DFT results

| Crystal | Space group | System | Functional | Remark | Result |
|---|---|---|---|---|---|
| Gd4Si3S12 | P21/c | (10-2) surface | r2SCAN | perhaps lowered by a distortion | surface energy 0.52 J/m² |
| Fe2Ni3 | I4/mmm | - | r2SCAN | - | shear modulus 89 GPa; Young's modulus 232 GPa |
| antifluorite Li2Se | Fm-3m | - | HSE06 with spin-orbit coupling | - | calculated band gap 3.68 eV |
| Cu3AsS4 | Pmn21 | - | r2SCAN | - | bulk modulus 82 GPa |
| ordered HgSe0.25S0.75 | P3121 | - | r2SCAN | - | shear modulus 11 GPa; Young's modulus 27 GPa |
| FeCo3 | Pm-3m | single copper impurity atom | r2SCAN | - | heat of solution of Cu 0.32 eV; heat of solution of Cu at saturation 0.32 eV; change of volume by one atom of Cu 0.5 Å³; excess of the heat at saturation over that from the element 0.00 eV |
| Ba2InO3F | P4/nmm | - | r2SCAN | - | elongation of the equilibrium shape 1; flatness of the equilibrium shape 2.02; share of the equilibrium shape on its main form of face 47 %; mean surface energy of the equilibrium shape 0.58 J/m²; formation energy of a 5 nm particle -2.722 eV per atom; sphericity of the equilibrium shape 0.83 |
| Mg2InAsN4 | Pmn21 | (120) surface | r2SCAN | - | surface energy 1.51 J/m² |
| In2SbP | I-42d | - | HSE06 | - | calculated least direct gap 0.76 eV |
| nickel stannate (NiSnO3) | R-3 | neutral vacant Ni site (Va_{Ni}) | r2SCAN+U | - | change of the net moment by a vacancy 4 μB |
| TmRhZn | Pnma | - | r2SCAN | - | energy of formation -0.82 eV per atom |
| CuNiS2 | Cmc21 | - | r2SCAN+rVV10 | - | elongation of the equilibrium shape 1.11; flatness of the equilibrium shape 1.207; mean surface energy of the equilibrium shape 0.78 J/m²; formation energy of a 5 nm particle -0.271 eV per atom |